Computed values

r²SCAN predicts that orthorhombic Li2RbCsBr4 in Imm2 (+2.4% shear strain between [100] and [010]) has an average distance from each atom to its closest neighbor of 2.780 angstrom, a shortest center-to-vertex distance in the Li coordination polyhedron of 2.479 angstrom and a longest Li bond length in the first coordination shell of 2.611 angstrom.
PBEsol predicts that orthorhombic Pt3Ni4 in Imm2 (on the lattice of Rh4Pt3) has an average distance from each atom to its closest neighbor of 2.607 angstrom and an average Ni-site bond length (12 nearest neighbors) of 2.693 angstrom.